At the optB88-vdW//rev-vdW-DF2 level, SiH$_{3}$ adsorbed on δ-Ni$_{2}$Si(100) (b < a < c setting) with Ni termination (remark: the same calculation in rev-vdW-DF2 missed its lab check) shows a formation energy ΔE$_{f}$ with respect to gaseous SiH$_{4}$ and H$_{2}$ of -1.64 eV.
According to HSE06 on r²SCAN+rVV10 geometries, polar orthorhombic (Pca21) Hf0.5Zr0.5O2 with Sc on 6.25% of the cation sites and compensating vacancies on 1.56% of the O sites ((111) film at +3% biaxial strain, one quasi-random Hf15Zr15Sc2O63 cell, lowest unconstrained path found for polarization reversal in 32 formula units) has a computed bandgap energy (at the transition state) of 5.36 eV.
According to r²SCAN-D4//ωB97X-D3(BJ), gaseous WH2F (name: fluorodihydridotungsten) (remark: not checked against measurements) has a vertical ionization energy of 8.74 eV, an adiabatic ionization energy of 8.51 eV, a vertical electron affinity of 0.63 eV, an EA (adiabatic) of 1.01 eV and a vertical detachment energy of the anion of 1.78 eV.
At the transition-state theory on RPBE//r²SCAN+rVV10 level, the etch step (*O)2TiF2 + HCl(g) → (*O)TiClF2 + *OH (HCl breaking the Ti-O back bond; once the site has reacted with 1 HF; Ti in place of the reacting Si atom; the site also has a dative bond to *OH) on α-cristobalite SiO$_{2}$(101) at a single-silanol coverage of 4.9 groups/nm² (simulation cell of 1.63 nm²) (remark: r2SCAN+rVV10 missed its lab check on barriers) shows a common logarithm of the rate in s⁻¹ per empty site for crossing the barrier from the gas at 1 Torr and 25 °C of -12.7, a common logarithm of the rate in s⁻¹ per empty site for crossing the barrier from the gas at 1 Torr and 250 °C of -6.3 and a common logarithm of the rate in s⁻¹ per empty site for crossing the barrier from the gas at 1 Torr and 600 °C of -2.8.
According to rev-vdW-DF2//r²SCAN+rVV10, the reaction PH3(g) → PH2* + H* (dissociative adsorption) at two neighbouring atoms of a step's edge (bare C and bare C) on otherwise H-covered 4H-SiC(0001) with bilayer steps (2.62 nm² cell) (remark: not checked against measurements) has a binding energy before reaction (negative if bound) of -1.56 eV and a reaction energy from separated reactants to product of -3.55 eV.
According to r²SCAN+rVV10, the planar-constrained layered hexagonal phase of Al$_{0.75}$Sc$_{0.25}$N with 4.17% of the cations replaced by Be and 4.17% of the anions by O (zero stress, one Al$_{34}$Sc$_{12}$Be$_{2}$N$_{46}$O$_{2}$ special quasirandom structure (SQS)) (remark: not checked against measurements) has a cell length a of 3.381 Å and a c-axis length of 4.254 Å.
According to HSE06, the Fe$_{\mathrm{Zr}}$ defect in baddeleyite (zirconium(IV) oxide) (charge +1, spin 5/2, about C1 symmetry, nucleus: Zr with 7 O at 2.04 to 2.29 Å, 3.15 Å from the atom with the most spin) has a net unpaired spin inside the atomic Voronoi polyhedron of 0.000 electrons, a s-projected spin magnetization within the atom's PAW sphere of 0.002 electrons and a N$_{d}$↑ − N$_{d}$↓ in the atom's PAW sphere of -0.001 electrons.
According to r²SCAN+rVV10, a full inhibitor layer of N,N-dimethylaniline (bound by PhNMe2 → C8H10N* + ½ H2) on clean W(110) (2.0 molecules per nm² in a 1.48 nm² surface cell) has an average length of the C–W bonds anchoring the molecules to the surface of 2.40 Å, an average length of the N–W bonds anchoring the molecules to the surface of 2.20 Å, a mean Bader (QTAIM) charge of a molecule's largest adsorbed fragment of -1.87 e and a change in the cell's dipole moment from the uninhibited surface (positive if its positive end points outward) of 1.83 e Å.
According to r²SCAN, an O atom (bonded to 1 Ga and 3 Zn; 2.92 Å from the defect) at interstitial H (charge +1; as a hydroxyl; nearest metals Zn at 2.6 Å, Zn at 2.6 Å, In at 2.6 Å, Zn at 2.8 Å and Zn at 2.8 Å) in amorphous multicomponent oxide with In, Ga and Zn cations in a mole ratio of 5:1:6 (remark: such values missed their lab check; a learned potential made the glass; includes a lasting rearrangement of the glass) has a C_Q (e²qQ/h) of ¹⁷O of -2.73 MHz and a η$_{Q}$ of 0.51.
According to HSE06, a Ge dangling bond (backed by three Ge) with added H near the interface of nitrided GeO2 on Ge(001) (0.9 Å into the Ge from interface 1) (remark: one site in one model; a lower structure may be missing; not checked against measurements) has an energy of passivation with H$_{2}$ molecules as the source or sink of atoms (E$_{F}$ midway between the Ge VBM and CBM, negative if exothermic) of -0.44 eV.
At the DD-PBE0 on HSE06 geometries level, interstitial Ti in wurtzite GaN [P63mc] (charge +3, spin 1/2, about Cs symmetry, nucleus: Ga with 4 N at 1.94 to 2.00 Å, 3.64 Å from the atom with the most spin, mean of 2 alike) shows a C$_{Q}$(⁶⁹Ga) of 14.8 MHz and a net unpaired spin inside the atomic Voronoi polyhedron of 0.002 electrons.
According to GGA-PBEsol, Mo_3 cluster on 1L-MoS$_{2}$ (most stable structure located, not reacted with the substrate) (remark: the same calculation in r2SCAN+rVV10 missed its lab check; the flat form isn't level) has a binding energy per atom relative to isolated adatoms (positive = bound) of 1.75 eV, an energy per metal atom referenced to the bulk phase of the metal of 3.39 eV and a binding energy per atom relative to free atoms (positive = bound) of 3.73 eV.